We ran r2SCAN on Mg2Si (P63/mmc) and found that its D(E) averaged from about 0.2 eV below to about 0.2 eV above EF is 0.376 states/eV per atom, its directionally averaged bare plasma frequency is 7.695 eV, its Drude plasma frequency for light polarized in the basal plane is 8.427 eV, its Drude plasma frequency for light polarized along c is 5.967 eV, its product of resistivity and electron mean free path, averaged over directions is 9.813 10⁻¹⁶ Ω m² and its ρλ figure of merit for basal-plane transport is 8.662 10⁻¹⁶ Ω m².
We ran LAK on Ti4AuCu intermetallic (P4/mmm) and found that its D(E) averaged from about 0.2 eV below to about 0.2 eV above EF is 0.439 states/eV per atom.
We ran HSEsol on Zn5Cu4 intermetallic (I4/mmm) (under an applied pressure of 16 GPa) and found that its D(E) averaged from about 0.2 eV below to about 0.2 eV above EF is 0.164 states/eV per atom.
We ran PBEsol+U on cerium iridium silicide (CeIrSi3) (I4mm) and found that its D(E) averaged from about 0.2 eV below to about 0.2 eV above EF is 1.270 states/eV per atom and its spin polarisation of the electronic states near the Fermi level is 23.71 %.
We ran AM05 on Sc2SbTe (R-3m) (lattice parameters set to Sc2SbSe values) and found that its D(E) averaged from about 0.2 eV below to about 0.2 eV above EF is 0.445 states/eV per atom and its average band velocity magnitude at EF is 5.652 10⁵ m/s.
We ran PBEsol on Fe4Ag5 (I4/mmm) and found that its D(E) averaged from about 0.2 eV below to about 0.2 eV above EF is 0.562 states/eV per atom, its spin polarisation of the electronic states near the Fermi level is -40.17 %, its G_VRH is 44.42 GPa, its Hill-averaged Young's modulus is 119.8 GPa, its elastic constant C11 is 197.3 GPa and its elastic constant C12 is 73.48 GPa.
We ran LDA on Hf2SnS4TeSe (Cm) (+3.38% shear strain between [100] and [010]) and found that its D(E) averaged from about 0.2 eV below to about 0.2 eV above EF is 0.230 states/eV per atom, its E(ε) − E(0) is 0.984 meV per atom and its shearing stress is 0.388 GPa.
When W3Mo5 intermetallic (P-4m2) (lattice parameters set to Ta3Mo5 values) is calculated with HISS (remark: doubtful: the average over energy may be far from the value at the Fermi level itself, and can even change the other way), the D(E) averaged from about 0.2 eV below to about 0.2 eV above EF is 0.328 states/eV per atom.
We ran HSE06 on Y3Co2Zn (P4/mmm) and found that its D(E) averaged from about 0.2 eV below to about 0.2 eV above EF is 0.483 states/eV per atom, its spin polarisation of the electronic states near the Fermi level is 16.11 % and its largest atomic spin magnetic moment is 1.676 μ_B.
When Ti3Nb3Ir2 (R32) is calculated with r2SCAN (remark: doubtful: the average over energy may be far from the value at the Fermi level itself, and can even change the other way), the D(E) averaged from about 0.2 eV below to about 0.2 eV above EF is 0.702 states/eV per atom.
When MnNi2Al (Fm-3m) is calculated with r2SCAN, the D(E) averaged from about 0.2 eV below to about 0.2 eV above EF is 0.668 states/eV per atom, the average band velocity magnitude at EF is 4.334 10⁵ m/s, the spin polarisation of the electronic states near the Fermi level is -49.84 % and the largest atomic spin magnetic moment is 3.730 μ_B.
When TiCuAl3 (I4mm) is calculated with rev-vdW-DF2 (remark: doubtful: the average over energy may be far from the value at the Fermi level itself, and can even change the other way), the D(E) averaged from about 0.2 eV below to about 0.2 eV above EF is 0.418 states/eV per atom.